Simulation summary

Formula & Symmetry & Method & Remark & net magnetic moment μ [μ_B/atom] \\
\hline
Ga$_{3}$Zn$_{2}$Li$_{2}$P$_{5}$ & I$\bar{4}$m2 & r2SCAN+rVV10 & - & 0.0 \\
PtRb$_{2}$H$_{2}$I$_{2}$ & Pmm2 & r2SCAN+rVV10 & - & 0.0 \\
CdPtSc & I4mm & DFT-r2SCAN & - & 0.0 \\
Ba$_{2}$SeO$_{5}$ & I4mm & DFT-r2SCAN & - & 0.0 \\
Ti$_{2}$BiTlO$_{6}$ & P4/mmm & r2SCAN+rVV10 & - & 0.0 \\
Zr$_{2}$Sc$_{3}$Cs$_{3}$S$_{10}$ & Cm & r2SCAN+rVV10 & - & 0.0 \\
GeSbAsO$_{6}$ & P312 & DFT-HSE06 & - & 0.0 \\
Zr4Tc3Pt & Im-3m & DFT-r2SCAN & - & 0.0 \\
Ba$_{5}$Nd$_{6}$O$_{23}$B$_{6}$ & R3m & DFT-r2SCAN & 4f moments left out & 0.0 \\
NaSb$_{3}$O$_{4}$I$_{2}$ & P1 & DFT-r2SCAN & - & 0.0 \\
TcNb$_{3}$Cs$_{2}$O$_{12}$ & R3m & BEEF-vdW & - & 0.0 \\
Ti$_{3}$B$_{4}$C & R$\bar{3}$m & DFT-r2SCAN & - & 0.0 \\